## amorphous SiO2 surface carrying 4.1 × 10¹⁴ OH/cm², band of the O-H stretch of hydrogen-bonded OH bonded to Si (the higher in wavenumber of 2 such; one mode per cell) at the reacting site before the step O-H* + SiMe3(NEt2) → O-SiMe2(NEt2)* + CH4, 1.5 nm² cell
rev-vdW-DF2 results
remark: not checked against measurements; one small patch, and a learned potential made the glass
infrared intensity I_⊥ (per cell, field perpendicular to the surface plane): 11 km/mol